Computed values

Task: estimate the r2SCAN result for Nb4Ni4SiGe3 in I4mm ([110] axis strained uniaxially by -0.75%).
Answer: average Poisson strain 0.262 %

Task: estimate the rev-vdW-DF2 result for SiP (silicon monophosphide) in R3m ([1-100] axis strained uniaxially by +3%).
Answer: average Poisson strain -0.855 %

Task: estimate the r2SCAN result for ordered HgSe0.5Te0.5 in P3m1 ([1-100] axis strained uniaxially by +0.75%).
Answer: average Poisson strain -0.286 %

Task: estimate the r2SCAN result for CuO (copper monoxide) in P4_2/mmc ([001] axis strained uniaxially by +2.4%).
Answer: average Poisson strain -1.044 %

Task: estimate the r²SCAN+rVV10 result for SnBi4S7 in P-3m1 ([11-20] axis strained uniaxially by -1.2%).
Answer: average Poisson strain 0.405 %

Q: What does HSE06 give for Ga5AlP4As2 in P3m1 (+2% uniaxial strain along [11-20])?
A: The average Poisson strain is -0.416 %.

Q: What does r2SCAN give for HfCuSn in P6_3mc ([1-100] axis strained uniaxially by +1%)?
A: The average Poisson strain is -0.311 %.

Q: What does PBEsol give for Sr4Sb2O in I4mm ([001] axis strained uniaxially by +1%)?
A: The average Poisson strain is -0.219 %.

Task: estimate the PBEsol result for GdIr2Ga2 in I4/mmm ([001] axis strained uniaxially by +1%).
Answer: average Poisson strain -0.364 %

Q: What does r2SCAN give for MgInAlO4 in R3m ([0001] axis strained uniaxially by +2%)?
A: The average Poisson strain is -0.568 %.

Task: estimate the r2SCAN result for Zn2PBr in I-42d ([001] axis strained uniaxially by -0.5%).
Answer: average Poisson strain 0.196 %

Task: estimate the r2SCAN result for CaMg2P2 in P-3m1 ([0001] axis strained uniaxially by -1.2%).
Answer: average Poisson strain 0.212 %

Q: What does r2SCAN give for ilmenite-type magnesium metagermanate ([0001] axis strained uniaxially by -0.5%)?
A: The average Poisson strain is 0.085 %.

Task: estimate the r2SCAN result for Pt3Ag2Cu in P-3m1 ([11-20] axis strained uniaxially by -2%).
Answer: average Poisson strain 0.628 %

Task: estimate the r2SCAN result for CuAlTe2 (copper aluminium ditelluride) in R3m ([1-100] axis strained uniaxially by +3%).
Answer: average Poisson strain -0.876 %

Q: What does r2SCAN give for MgCdZnO3 in P3m1 ([1-100] axis strained uniaxially by +0.75%)?
A: The average Poisson strain is -0.269 %.